First-principles data

At the r2SCAN level, Mn₃CoB₄ (Pm, No. 6) shows a magnetisation of 1.20 T and a spin polarisation at Fermi level of -31 %.
According to r2SCAN+rVV10, Ba₂MnS₄ (I4/mmm, No. 139) has a magnetisation of 0.21 T and a spin polarisation at Fermi level of 68 %.
According to r2SCAN, Ac₂PaN₄ (Pbam, No. 55) has a magnetisation of 0.073 T and a spin polarisation at Fermi level of -56 %.
According to r2SCAN+rVV10, InNpSnCl₆ (P3̄1c, No. 163) has a magnetisation of 0.16 T.
At the r2SCAN level, Co₃Zn (P4/mmm, No. 123) shows a magnetisation of 1.33 T and a spin polarisation at Fermi level of -51 %.
According to r2SCAN, La₄YSn₃ (I4/mcm, No. 140) has a magnetisation of 0.078 T and a spin polarisation at Fermi level of 54 %.
At the r2SCAN level, Ca₂MnIr₂ (Immm, No. 71) shows a magnetisation of 0.045 T and a spin polarisation at Fermi level of -12 %.
According to r2SCAN, Ti₂Pd₃ (C2/m, No. 12) has a magnetisation of 0.19 T and a spin polarisation at Fermi level of 31 %.